Cs3K2NpO6 (#12); r²SCAN; electronic band gap at the r2SCAN level without SOC 1.57 eV
C13H9ClCu2N4 (#2); r²SCAN; electronic band gap at the r2SCAN level without SOC 1.57 eV
C12H16B2Mg (#14); r²SCAN; electronic band gap at the r2SCAN level without SOC 3.43 eV
Ag3Al2InSe6 (#82); r²SCAN; electronic band gap at the r2SCAN level without SOC 1.28 eV